[HSE12] CuGa2Sc (Cmcm): atomic volume = 16.1 A^3/atom